Calculations on an O atom (neighbours Ga at 1.86 Å (which has 5 O), In at 2.14 Å (5 O), In at 2.17 Å (4 O); 3.58 Å from the defect) at an O vacancy holding one H (charge 0; as H on metal; the missing O was bonded to 1 In, 1 Ga and 1 Zn; nearest metals Ga at 1.8 Å, In at 2.0 Å, Zn at 2.5 Å, Zn at 2.8 Å and Ga at 3.6 Å) in InGaZnO4 in the amorphous phase with LAK on r²SCAN geometries (remark: not checked against measurements; a learned potential made the glass; it may ionize in a larger cell; this form is never the stable one in HSE06) yield an isotropic component of the ¹⁷O hyperfine tensor of -67.0 MHz, a smallest-magnitude principal value of the ¹⁷O hyperfine tensor of -55.8 MHz, an intermediate-magnitude ¹⁷O A-tensor principal component of -56.3 MHz and an oxygen-17 principal hyperfine parameter A of largest magnitude of -88.8 MHz. Calculations on an In atom (with a share of the trapped electrons; neighbours O at 2.07, 2.18, 2.21 and 2.30 Å; nearest metal In at 2.97 Å; 4.66 Å from the defect) at interstitial H (charge -1; as a hydroxyl; nearest metals In at 2.4 Å, In at 2.5 Å, In at 2.6 Å, In at 2.8 Å and In at 3.1 Å) in In2O3 in the amorphous phase with DFT (r2SCAN) (remark: such values missed their lab check, which had only other elements; a learned potential made the glass; the structure isn't a minimum in HSE06; metals trap two of the electrons, and in HSE06 such forms are almost never as stable as charge +1; includes a lasting rearrangement of the glass) yield a C_Q(¹¹⁵In) of 360 MHz and an asymmetry parameter η of the electric field gradient tensor of 0.56. With LAK ΔSCF on r²SCAN geometries, we obtain for an In atom (neighbours O at 2.05, 2.11, 2.20, 2.22, 2.31 and 2.31 Å; nearest metal Ga at 2.94 Å) in amorphous In-Ga-Zn oxide (In:Ga:Zn = 2:2:1) (defect-free, quenched sample 2) (remark: not checked against measurements; a learned potential made the glass) an EB(In 3d) − ⟨EB(In 3d, defect-free film)⟩ of -0.42 eV. Calculations on N_O–F_O in disilicon dinitride oxide (Si2N2O) (Cmc2_1) (charge 0, atom: N with 2 Si at 1.62 Å, part of the defect) with HSE06 ΔSCF on r²SCAN geometries (remark: such values missed their lab check) yield a N 1s BE shift vs. pristine crystal of -2.75 eV. With rev-vdW-DF2, we obtain for the reaction H2O* + F* → HF* + OH* on Cu(111) a breaking O-H bond distance at the TS of 2.16 Å, a H-F bond length in the transition state (forming bond) of 0.94 Å, an absolute value of the transition-state imaginary frequency, frozen slab of 290 1/cm, a net charge on the adsorbate at the saddle point (Bader partitioning) of -0.64 e and an E_ZPE(TS) − E_ZPE(IS) of -0.05 eV. Calculations on MoCl5 adsorbed on a full inhibitor layer of acetylacetone (enol) (bound by Hacac → C5H7O2* + ½ H2; 3.4 per nm²) on bare TiN(100) (1.78 nm² cell) with transition-state theory on optB88-vdW//r²SCAN+rVV10 (remark: not checked against measurements; each molecule is taken to wait as the bound ion; the adsorbed precursor is ionized, so this holds only at about one per cell; with estimated vibrations) yield a kB T² d ln k_des/dT for molecular desorption at 400 °C of 2.00 eV, a common logarithm of k_des in s⁻¹ for the molecularly adsorbed species leaving intact at 250 °C of -2.4, a common logarithm of k_des in s⁻¹ for the molecularly adsorbed species leaving intact at 400 °C of 1.9 and a common logarithm of k_des in s⁻¹ for the molecularly adsorbed species leaving intact at 550 °C of 4.6. Calculations on the gas-phase insertion Pt(CH3)2(cod) + SiCl2 → Pt(SiCl2CH3)(CH3)(cod) (cod: 1,5-cyclooctadiene) with PW6B95-D3(BJ)//ωB97X-D3(BJ) (remark: the same calculation in ωB97M-V missed its lab check on activation energies) yield an enthalpy of activation at 298 K (singlet pathway, from separated reactants) of -55.7 kJ/mol. With scalar-relativistic r²SCAN, we obtain for an isolated pair of neutral Ti and Re atoms (lowest electronic state found, relative to the separate atoms) (remark: not checked against measurements) an interaction potential at an internuclear distance of 0.7 Å of 652.1 eV, an interaction potential at an internuclear distance of 0.8 Å of 370.6 eV and an interaction potential at an internuclear distance of 0.9 Å of 214.0 eV. With hybrid DFT (HSE06), we obtain for V_Al in aluminum nitride (AlN) (in its lowest form at each charge) (remark: not checked against measurements) a change in defect formation energy at -1.5% volumetric strain under hydrostatic deformation, charge state -2, Fermi level at the VBM of 104 meV, a change in defect formation energy at +1.5% volumetric strain under hydrostatic deformation, charge state -2, Fermi level at the VBM of -119 meV, a ΔE_form (-2% biaxial strain, (001) plane, q = -2, EF at VBM) of 551 meV, a ΔE_form (+2% biaxial strain, (001) plane, q = -2, EF at VBM) of -732 meV, a change in defect formation energy at -1% strain under uniaxial stress along [100] for charge state -2, most favorable orientation, Fermi level at the VBM of 105 meV and a change in defect formation energy at +1% strain under uniaxial stress along [100] for charge state -2, most favorable orientation, Fermi level at the VBM of -146 meV. With HISS, we obtain for an N dangling bond (backed by two Si) near the interface of Si3N4 on Si(001) (1.6 Å into the amorphous Si3N4 from interface 1, total charge 0, reaction: N-H + H′2 → N-H′ + HH′) (remark: one path at one site in one model; an end point may not be fully relaxed; not checked against measurements) an energy change of the reaction (products minus reactants) of 0.00 eV. With HSE06 on r²SCAN+rVV10 geometries, we obtain for Pca2₁ ZrO2 with 3.12% Cd on cation sites, compensated by vacancies on 1.56% of O sites (stress-free, one quasi-random Zr31CdO63 cell, lowest unconstrained path found for polarization reversal in 32 formula units) (remark: not checked against measurements) an energy barrier for polarization reversal of 28.3 meV per formula unit. Calculations on Ag_Al in Al7InN8 (Cm) (an ordered alloy, on the 2a site with 4 N neighbours at a mean 1.91 Å, with chemical potentials relative to the elements of -0.19 eV for Ag and -3.06 eV for Al) with r²SCAN with HSE06 band edges (remark: not converged with the cell's size; not checked against measurements) yield a formation energy (charge -2, Fermi level at VBM) of 9.08 eV.